{"compound": "monoclinic Cu2Fe4V6O17 (copper iron vanadium oxide)", "space_group": "Cm, no. 8", "method": "r²SCAN", "largest atomic spin magnetic moment [μ_B]": 3.600}
{"compound": "alpha-cristobalite SiO2", "space_group": "P41212", "system": "+1% uniaxial strain along [001]", "method": "SevenNet-l3i5 (machine-learned potential)", "softest optical mode frequency at q = 0 (negative if unstable) [cm⁻¹]": 15.47}
{"compound": "orthorhombic intermetallic WMoIrPt", "space_group": "Pmm2, no. 25", "system": "+1% uniaxial strain parallel to [001]", "method": "PBE", "density of states N(E) averaged over approximately E_F ± 0.2 eV [states/eV per atom]": 0.522, "mean Fermi speed [10⁵ m/s]": 5.221, "energy difference ΔE with respect to the unstrained lattice [meV/atom]": 2.226, "σ (uniaxial, tension positive) [GPa]": 4.435}
{"compound": "Sn4Ge9Si3", "space_group": "P3m1", "system": "-1.5% uniaxial strain along [0001]", "method": "GFN1-xTB (tight binding)", "energy difference ΔE with respect to the unstrained lattice [meV/atom]": 1.706, "σ (uniaxial, tension positive) [GPa]": -1.395}
{"compound": "24R-SiC", "space_group": "R3m, no. 160", "system": "under biaxial strain of -1% in the (0001) plane", "method": "PBEsol", "lattice parameter a [angstrom]": 3.050, "lattice parameter c [angstrom]": 60.58, "density [g cm⁻³]": 3.274, "mean nearest-neighbour distance [angstrom]": 1.873, "shortest bond length from C to its first coordination sphere [angstrom]": 1.872, "distance from C to its farthest first-shell neighbor [angstrom]": 1.891, "expt.": "unstrained SiC (27R, R3m): a = 3.079, c = 67.996 Å (hexagonal axes); unstrained SiC (phase not stated): density 3.16 g/cm³ (ceramic, 293 K, sintered)"}
{"compound": "monoclinic ordered Hf0.5Zr0.5O2", "space_group": "P21, no. 4", "system": "under biaxial strain of -2.4% in the (001) plane", "method": "PBEsol", "remark": "doubtful", "hole effective mass (harmonic mean over directions) [mₑ]": 3.528}
{"compound": "monoclinic TiSnPt2S8 (titanium tin platinum sulfide)", "space_group": "C2/m, no. 12", "system": "under biaxial strain of +1.2% in the (001) plane", "method": "PBE", "m_e* [mₑ]": 0.41}
{"compound": "GaAlNP", "space_group": "R3m", "system": "at 2.5 GPa", "method": "PET-OMat-S (machine-learned potential)", "softest optical mode frequency at q = 0 (negative if unstable) [cm⁻¹]": 118.3}